A neutral Se interstitial in Hg6SeTe5 [P3m1] (36-atom cell) was studied in PBEsol+D3(BJ), where its calculated HOMO-LUMO energy gap ΔEHL equals 0.000 eV.
An antimony atom occupying a selenium lattice site (SbSe) in ordered InSe0.5S0.5 [No. 187] (25% Sb) was studied in HSE06, where its calculated HOMO-LUMO energy gap ΔEHL equals 0.000 eV.
A neutral missing zinc atom (VZn) (next to 4 Te) in Zn5SSe2Te2 [No. 8] (30-atom cell) was studied in r²SCAN+D3(BJ)-ATM, where its calculated HOMO-LUMO energy gap ΔEHL equals 0.000 eV.
Within HSE06, a neutral missing molybdenum atom (VMo) (site 2 of 4) in Mo4S3Se4Te [No. 156] (48-atom cell) (remark: doubtful: the step to a band edge, which was taken from another method's bands, may not hold here) is found to have a calculated HOMO-LUMO energy gap ΔEHL of 0.000 eV.
Within r²SCAN, a ruthenium atom occupying an indium lattice site (RuIn) (site 4 of 6) in In3P2As [No. 8] (8.33% Ru) is found to have a calculated HOMO-LUMO energy gap ΔEHL of 0.000 eV.
Within LDA, Ga14In2As15Se [No. 1] is found to have a calculated HOMO-LUMO energy gap ΔEHL of 0.000 eV.
An antimony atom occupying a tungsten lattice site (SbW) (site 2 of 2) in ordered W0.75Mo0.25Se2 [No. 187] (1 in 9) was studied in LDA, where its calculated HOMO-LUMO energy gap ΔEHL equals 0.000 eV.
A neutral tellurium antisite on the tin site (TeSn) (6-fold site) in Sn2Ge3Se3Te2 [No. 8] (30-atom cell) was studied in revTPSS, where its calculated HOMO-LUMO energy gap ΔEHL equals 0.000 eV.
Within PBEsol, a neutral missing arsenic atom (VAs) in HgKAs [No. 194] (24-atom cell) is found to have a calculated HOMO-LUMO energy gap ΔEHL of 0.000 eV.
Within LDA, a silicon atom occupying a gallium lattice site (SiGa) in AlGaIn2As4 [No. 160] (1 in 4) is found to have a calculated HOMO-LUMO energy gap ΔEHL of 0.000 eV.
Al2Ga3As4Sb [No. 8] was studied in PBE, where its calculated HOMO-LUMO energy gap ΔEHL equals 0.000 eV.
A neutral S-on-Se antisite (site 1 of 3) in ZrSSe [P3m1] (36-atom cell) was studied in PBE+D3(BJ), where its calculated HOMO-LUMO energy gap ΔEHL equals 0.182 eV.
Within GFN1-xTB (tight binding), a neutral Mo vacancy (site 3 of 3) in WMo3S4Se4 [Pm] (24-atom cell) (remark: doubtful: it relaxed to a cell whose proportions differ from the given one's by over 8%) is found to have a calculated HOMO-LUMO energy gap ΔEHL of 0.161 eV.
A neutral missing aluminum atom (VAl) (site 1 of 4) in ordered AlSe0.5S0.5 [No. 160] (32-atom cell) was studied in HSE06, where its calculated HOMO-LUMO energy gap ΔEHL equals 0.000 eV.
A neutral Al vacancy in La2FeAlO6 [R-3] (40-atom cell) was studied in B3LYP (remark: not the ground state), where its calculated HOMO-LUMO energy gap ΔEHL equals 2.717 eV, its cell spin magnetic moment equals 7 μB and its largest local magnetic moment (spin contribution) equals 1.677 μB.
Within r²SCAN, the neutral antimony self-interstitial (Sb_i) in SbPbBiO6 [No. 149] (27-atom cell) is found to have a calculated HOMO-LUMO energy gap ΔEHL of 0.000 eV.
Within RPBE, a cadmium atom occupying an indium lattice site (CdIn) in indium mononitride (InN) (25% Cd) is found to have a calculated HOMO-LUMO energy gap ΔEHL of 0.000 eV.
Within PBE0, a neutral missing magnesium atom (VMg) (site 1 of 3) in ZnMg5O6 [No. 12] (24-atom cell) is found to have a calculated HOMO-LUMO energy gap ΔEHL of 0.000 eV, a cell spin magnetic moment of 2 μB and a largest local magnetic moment (spin contribution) of 0.329 μB.
An arsenic atom occupying a selenium lattice site (AsSe) in ordered MoSe0.5Te1.5 [No. 187] (1 in 6) was studied in rev-vdW-DF2, where its calculated HOMO-LUMO energy gap ΔEHL equals 0.000 eV.
Within optB88-vdW, a neutral missing germanium atom (VGe) (site 4 of 7) in Ge7Si5 [No. 156] (48-atom cell) (remark: doubtful: the moment doesn't fit the electron count, so bands are partly filled on this k-mesh) is found to have a calculated HOMO-LUMO energy gap ΔEHL of 0.000 eV.
Ga4AsN3 [No. 215] was studied in PBEsol, where its calculated HOMO-LUMO energy gap ΔEHL equals 0.000 eV.
A neutral Bi vacancy in half-Heusler LiMgBi [F-43m] (24-atom cell) was studied in HSE06 (remark: doubtful: the moment doesn't fit the electron count, so bands are partly filled on this k-mesh), where its calculated HOMO-LUMO energy gap ΔEHL equals 0.000 eV, its cell spin magnetic moment equals 0.750 μB and its largest local magnetic moment (spin contribution) equals 0.024 μB.
Within AM05, In5P2AsSb2 [Cm] is found to have a calculated HOMO-LUMO energy gap ΔEHL of 0.000 eV.
A phosphorus atom occupying a tellurium lattice site (PTe) (next to 3 Sb) in BiSbTe3 [No. 12] (1 in 18) was studied in PBE+D3(BJ), where its calculated HOMO-LUMO energy gap ΔEHL equals 0.000 eV.